Calculated properties

| formula | case | method | remark | share of the named motion in the band [%] |
|---|---|---|---|---|
| amorphous SiO2 with 4.1 OH/nm² | band of the bend of CH bonded to two C and Ru (mixed with the C-C stretch of CH bonded to two C and Ru; the 2nd highest in wavenumber of 4 such; 2 modes per cell) at the reacting site before the step O-H* + O-Ru(C5H5)* → (O)2Ru* + CpH (earlier: RuCp2 binds at O-H and loses Cp as CpH), in-plane cell area of 1.5 nm² | r2SCAN+rVV10 | one small patch, and a learned potential made the glass | 79 |
| clean (0001) surface of ruthenium | band of the bend of SiH bonded to three Ru (mixed with the antisymmetric stretch of H bonded to Ru and Si; the 2nd highest in wavenumber of 3 such; one mode per cell) at the reacting site before the step Cl* + SiH3* → SiH3Cl (earlier: SiH3Cl dissociates at its bond to Cl), in-plane cell area of 1.0 nm² | r2SCAN+rVV10 | - | 65 |